DFT results

Task: estimate the r2SCAN+rVV10 result for CdSnF6 (space group R-3).
Answer: hole self-trapping energy 1.36 eV and depth of the self-trapped hole's level 4.03 eV

Q: What does r2SCAN+rVV10 give for GaP4N7 (space group C2/c)?
A: The hole self-trapping energy is 0.69 eV and the depth of the self-trapped hole's level is 2.02 eV.

Task: estimate the r2SCAN+rVV10 result for K3HI2 (space group Pnma).
Answer: hole self-trapping energy 0.61 eV and depth of the self-trapped hole's level 1.40 eV

Task: estimate the r2SCAN result for ThB2O5 (space group P2_1/c).
Answer: hole self-trapping energy 0.61 eV and depth of the self-trapped hole's level 2.03 eV

Q: What does r2SCAN give for monoclinic LiBO2?
A: The hole self-trapping energy is 1.12 eV and the depth of the self-trapped hole's level is 2.61 eV.

Task: estimate the r2SCAN+rVV10 result for SiOS (space group Pnma).
Answer: hole self-trapping energy 0.26 eV and depth of the self-trapped hole's level 0.86 eV

Q: What does r2SCAN give for Na3Ge5TaO14 (space group P321)?
A: The hole self-trapping energy is 1.42 eV and the depth of the self-trapped hole's level is 3.66 eV.

Task: estimate the r2SCAN result for tetragonal boropollucite CsSi2BO6.
Answer: hole self-trapping energy 0.79 eV and depth of the self-trapped hole's level 2.33 eV

Q: What does r2SCAN give for Ca4Ga6O12(O2) (space group Fmm2)?
A: The hole self-trapping energy is 1.42 eV, the depth of the self-trapped hole's level is 2.85 eV and the depth of the level of a hole self-trapped on O is 2.85 eV.

Q: What does r2SCAN give for beta-Zn3P2O8?
A: The hole self-trapping energy is 0.86 eV, the depth of the self-trapped hole's level is 2.22 eV and the depth of the level of a hole self-trapped on O is 2.22 eV.

Task: estimate the r2SCAN result for Al6Na8HSi6O26F (space group P1).
Answer: hole self-trapping energy 1.72 eV and depth of the self-trapped hole's level 3.48 eV

Task: estimate the r2SCAN result for Ga2Ge2O7 (space group C2/c).
Answer: hole self-trapping energy 1.01 eV and depth of the self-trapped hole's level 2.59 eV